First-principles data

TiRu2Al in Fm-3m, No. 225, same cell size and shape as TiNi2Al
functional: PBEsol
electron-phonon coupling constant λ: 0.436
electrons' mean free path at 300 K: 5.330 nm

Ag, applied [110]–[001] shear of +4.5%
functional: r²SCAN
electron-phonon coupling constant λ: 0.142
electrons' mean free path at 300 K: 49.11 nm
experiment: unstrained Ag (Fm-3m): electron–phonon coupling constant = 0.1 (point-contact (transport-like) lambda, free-electron model, point-contact spectroscopy)

blue gold (AuIn2), at a pressure of 8 GPa
functional: PBEsol
electron-phonon coupling constant λ: 0.295
electrons' mean free path at 300 K: 21.74 nm

rock-salt YS
functional: PBEsol
remark: doubtful
electron-phonon coupling constant λ: 0.609